compound & system & method & remark & result \\
\hline
t-Hf$_{0.25}$Zr$_{0.75}$O$_{2}$:Mg (P42/nmc) with 6.25% Mg on the cation sublattice and 3.12% charge-compensating V_O on the O sublattice & stress-free, one quasi-random Zr23Hf7Mg2O62 cell & r2SCAN+rVV10 & this method missed its lab check & orientationally averaged static dielectric constant, clamped cell 39.1; smallest principal static relative permittivity, strain-clamped 20.5; middle eigenvalue of the static dielectric tensor at fixed strain 38.9; largest principal static relative permittivity ε^S 58.0 \\
rutile TiO$_{2}$ codoped with 1 In_Ti and 1 F_O per 16 f.u. & lowest arrangement found, stress-free, space group Cm, the ideal rutile cell's axes a ≤ b, single domain at 0 K and fixed strain & DFT (PBEsol) & the same calculation in r2SCAN+rVV10 missed its lab check; a very soft mode makes the permittivity uncertain along one axis; functionals disagree on how polar it is; the cell is polar, so this may be a frozen ferroelectric's response; undoped rutile TiO2 comes out much too soft & orientationally averaged static dielectric constant 570; ε$_{a}$(0) 302; b-axis static k value 302; static ε$_{r}$ along c 1100 \\